First-principles data

| Crystal | Symmetry | Method | Remark | Result |
|---|---|---|---|---|
| NbV3O8 | C2 | r²SCAN+U | - | largest atom-resolved magnetic moment 1.41 Bohr magnetons; magnetization 0.37 T; energy of the lowest non-ferromagnetic order relative to the ferromagnetic state 17 meV per magnetic atom |
| VPt2Al3 | P4/mmm | DFT (r2SCAN) | - | largest atom-resolved magnetic moment 1.20 Bohr magnetons; magnetization 0.00 T; magnitude of the spin polarization at the Fermi level 0.00 %; energy of the lowest non-ferromagnetic order relative to the ferromagnetic state -32 meV per magnetic atom |
| Cr2IrSe5 | Pnma | r²SCAN+rVV10 | - | largest atom-resolved magnetic moment 2.88 Bohr magnetons; magnetization 0.00 T; energy of the lowest non-ferromagnetic order relative to the ferromagnetic state -15 meV per magnetic atom |
| Ba2MnAlN3 | P-1 | DFT (r2SCAN) | - | largest atom-resolved magnetic moment 3.34 Bohr magnetons; magnetization 0.00 T; energy of the lowest non-ferromagnetic order relative to the ferromagnetic state -312 meV per magnetic atom |
| NiPd2F6 | P21/c | r²SCAN+U | - | largest atom-resolved magnetic moment 1.74 Bohr magnetons; magnetization 0.00 T; energy of the lowest non-ferromagnetic order relative to the ferromagnetic state -66 meV per magnetic atom |
| FeRhO2(SO4) | P2/c | r²SCAN+U+rVV10 | - | largest atom-resolved magnetic moment 3.96 Bohr magnetons; magnetization 0.00 T; magnitude of the spin polarization at the Fermi level 0.00 %; energy of the lowest non-ferromagnetic order relative to the ferromagnetic state -132 meV per magnetic atom |
| Re2RuZn2P3 | I4mm | r²SCAN+rVV10 | the magnetic order is undecided | largest atom-resolved magnetic moment 0.44 Bohr magnetons; magnetization 0.06 T; magnitude of the spin polarization at the Fermi level 31 %; energy of the lowest non-ferromagnetic order relative to the ferromagnetic state 0.0 meV per magnetic atom |
| Co3Bi | P4/nmm | r²SCAN+rVV10 | the magnetic order is undecided | largest atom-resolved magnetic moment 1.87 Bohr magnetons; magnetization 0.93 T; magnitude of the spin polarization at the Fermi level 35 %; energy of the lowest non-ferromagnetic order relative to the ferromagnetic state 1 meV per magnetic atom |
| MnGeSb2 | I-42d | r²SCAN+rVV10 | - | largest atom-resolved magnetic moment 4.20 Bohr magnetons; magnetization 0.00 T; energy of the lowest non-ferromagnetic order relative to the ferromagnetic state -81 meV per magnetic atom |
| NiTi2V2N3 | P3 | DFT (r2SCAN) | - | largest atom-resolved magnetic moment 1.02 Bohr magnetons; magnetization 0.04 T; magnitude of the spin polarization at the Fermi level 5 % |
| Cu2TiO4 | P1 | DFT (r2SCAN) | the magnetic order is undecided | largest atom-resolved magnetic moment 0.61 Bohr magnetons; magnetization 0.00 T; energy of the lowest non-ferromagnetic order relative to the ferromagnetic state -57 meV per magnetic atom |
| Ti2MnFeRuCu | P4/nmm | DFT (r2SCAN) | the magnetic order is undecided | largest atom-resolved magnetic moment 3.71 Bohr magnetons; magnetization 0.00 T; magnitude of the spin polarization at the Fermi level 0.00 %; energy of the lowest non-ferromagnetic order relative to the ferromagnetic state -140 meV per magnetic atom |